Computed values

When NaGeSbTe<sub>3</sub> [P3m1, No. 156] is calculated with HSE, the theoretical band gap is 1.1 eV.

When BeHg<sub>2</sub>Te<sub>3</sub> [Cc, No. 9] is calculated with r²SCAN+rVV10, the density is 7.35 g/cm³, the energy above competing phases is 17 meV/atom and the cohesive energy is 2.39 eV/atom.

When PtY<sub>4</sub>Te [Pnma, No. 62] is calculated with r²SCAN, the bulk modulus is 64 GPa.

We ran r²SCAN on AgSc<sub>4</sub>S<sub>2</sub> [Cmcm, No. 63] and found that its density is 4.19 g/cm³, its energy above competing phases is 7 meV/atom, its cohesive energy is 4.86 eV/atom and its states at Fermi level is 0.48 per eV per atom.

When MgZrN2 [I41/amd] is calculated with HSE, the theoretical least direct gap is 1.61 eV, the density is 5.26 g/cm³ and the energy above competing phases is -105 meV/atom.

We ran rev-vdW-DF2 on Ta<sub>3</sub>Te [P4/nmm, No. 129] and found that its formation energy is -0.2 eV per atom.

When Rh<sub>7</sub>La<sub>3</sub>As<sub>4</sub> [C2/m, No. 12] is calculated with r²SCAN, the density is 9.42 g/cm³, the energy above competing phases is 54 meV/atom, the cohesive energy is 5.32 eV/atom and the states at Fermi level is 0.64 per eV per atom.

We ran r²SCAN on Co<sub>4</sub>Si [P-1, No. 2] and found that its volume is 11 Å³ per atom.

When Sn3GeO5 [P21] is calculated with evGW0, the theoretical band gap is 3.1 eV.

When realgar (tetraarsenic tetrasulfide) (start: r²SCAN) is calculated with GW (G₀W₀@r²SCAN), the theoretical band gap is 3.0 eV. Experiment gives it a band gap of 2.5 eV (realgar).

When Ru<sub>2</sub>NiU(111) [P4/mmm, No. 123] is calculated with PET-MAD, on structures that it relaxed and DFT didn't (remark: on (111), next to Ni and Ru), the energy of H2's fragments side by side by a learned potential, which relaxed the structures is -1.63 eV.

We ran r²SCAN+rVV10 on Sn<sub>3</sub>As<sub>2</sub>Te<sub>6</sub> [R-3m, No. 166] and found that its theoretical least direct gap is 0.11 eV.

When Hf4CN [I41md] (no spin) is calculated with r²SCAN, the density is 12.95 g/cm³, the cohesive energy is 7.35 eV/atom and the states at Fermi level is 0.424 per eV per atom.

When GaNiZr [P-62m, No. 189] is calculated with r²SCAN, the formation energy is -0.7 eV per atom.

We ran r²SCAN on Ba2Pt2In [C2/c] and found that its magnetic moment is 0.0 μB per atom.

When Mn<sub>2</sub>BaP<sub>2</sub> [I4/mmm, No. 139] is calculated with r²SCAN, the magnetic moment is 0.0 μB per atom.

When Cd<sub>3</sub>TeSe<sub>2</sub>(33-1) [Cc, No. 9] is calculated with r²SCAN+rVV10, the surface energy is 0.4 J/m².

When MoAs2O7 [P21/c] is calculated with DD-RSH-CAM with spin-orbit coupling, the theoretical excess of the least direct gap over the band gap by DD-RSH-CAM is 0.29 eV.

We ran r²SCAN+rVV10 on Mg<sub>2</sub>Sc<sub>3</sub> [Cmcm, No. 63] (remark: the magnetic order is undecided) and found that its magnetic moment is 0.0 μB per atom.

When GaMg<sub>3</sub> [Pm-3m, No. 221] is calculated with r²SCAN, the bulk modulus is 47 GPa.

When CaRb<sub>2</sub>F<sub>4</sub> [I4/mmm, No. 139] is calculated with r²SCAN+rVV10, the shear modulus is 20 GPa and the Young's modulus is 52 GPa.

We ran r²SCAN+rVV10 on CuNaTe [P6<sub>3</sub>/mmc, No. 194] and found that its density is 5.10 g/cm³, its energy above competing phases is 23 meV/atom and its cohesive energy is 3.16 eV/atom.

When Sr3AlSb3 [Cmce] is calculated with r²SCAN+rVV10, the volume is 34 Å³ per atom.

We ran r²SCAN+rVV10 on CsI<sub>7</sub>(100) [Cmcm, No. 63] and found that its surface energy is 0.1 J/m².